DFT results

compound; case; method; remark; result
elementary step CH3NNH* + * → CH3NN* + H* on Pt(111); -; harmonic transition-state theory on rev-vdW-DF2; this method missed its lab check on barriers; "lg(k_fwd/s⁻¹) at 200 °C 7.2; lg(k_fwd/s⁻¹) at 300 °C 8.2; lg(k_fwd/s⁻¹) at 400 °C 8.8; 300 °C reverse rate constant per site at unit coverages, log10(k/s⁻¹) 4.4; log10 of the reaction probability per gas-surface collision at 300 °C 0.0"
MoOF4(a) → MoOF3(a) + F(a) on the Mo(110) surface with a preadsorbed silicon density of 10.7 atoms/nm²; supercell area of 1.12 nm²; harmonic transition-state theory on rev-vdW-DF2; "this method missed its lab check on clean surfaces' barriers; may be too fast, as any rise to the separated fragments isn't counted"; "lg(k_fwd/s⁻¹) at 200 °C 11.3; lg(k_fwd/s⁻¹) at 300 °C 11.4; lg(k_fwd/s⁻¹) at 400 °C 11.5; log10 of the reaction probability per gas-surface collision at 300 °C 0.0"